* tetragonal Mo2Zr (I41/amd, No. 141), neutral Zr(Mo), 24-atom supercell at -0.8% equibiaxial strain parallel to (001), Zr-rich growth conditions: DFT-LDA (remark: doubtful: it includes the strain energy of another functional's geometry) ΔE_f 0.34 eV
* orthorhombic IrRu3 (Imm2, No. 44), (100) face, 8.1 Å thick film: DFT (PBEsol) work function Φ 4.66 eV
* indium nitride, (10-10) face, 12.4 Å thick film: WC IP 5.20 eV
* monoclinic tungsten sulfoselenide (C2/m, No. 12): r2SCAN+D3(BJ)+SOC volume per atom 19.3 Å3/atom
* Fe2AsI (P4mm): DFT-LDA electronic density of states near the Fermi level (within about 0.2 eV) 0.524 states/eV per atom, Fermi-surface average of v_F 3.516 10⁵ m/s, degree of spin polarisation around E_F 4.34 %, largest on-site spin moment 2.455 Bohr magnetons
* rhenium nitride (Re3N) (Amm2), Sn on the Re site (12-fold site), +3% biaxial strain in the (11-20) plane, 1/24 doping: PET-OMat-S (machine-learned potential) substitution energy 2.75 eV
* monoclinic Cr2NaS4 (P2/m, No. 10): PET-OMat-S (machine-learned potential) volume per atom 20.0 Å3/atom
* InAl3As2P2 (C2): PET-OMAD-S (machine-learned potential) highest Gamma-point phonon wavenumber of the calculated cell 424.6 1/cm, InAl3P4–InAl3As4 mixing energy (I-42m endmembers as reference) 0.865 meV per atom
* BiSbSeTe2, neutral V(Te) (site 4 of 4) in a sheet, 20-atom host supercell: PBEsol+D3(BJ) (remark: doubtful) electron affinity 4.50 eV
* rhombohedral Co6FeMnSi8 (R3, No. 146): PET-OMat-S (machine-learned potential) volume per atom 11.0 Å3/atom
* tellurite (tellurium dioxide), freestanding sheet, 1 layer thick: PBEsol+D3(BJ) electron affinity 3.14 eV
* rhombohedral Li9N2P (R-3m, No. 166): DFT-LDA electron effective mass 0.36 m₀